Computed values

crystal, symmetry, system, theory, Bader charge of Sn (at the transition state) [e], magnetic moment of Sn (at the transition state) [μB], relaxation volume (at the transition state) [Å³], shortest Sn-C distance (at the transition state) [Å]
zirconium carbide, No. 225, "Sn diffusion via vacancies, Zr-site substitutional–vacancy pair, vacancy also on the Zr site", r²SCAN, 1.04, 0, 6.6, 2.26
TaC, Fm-3m, "Sn migration by the vacancy mechanism, on Ta's site, paired with a vacancy of Ta", r²SCAN, 1.79, 0, 10.2, 2.18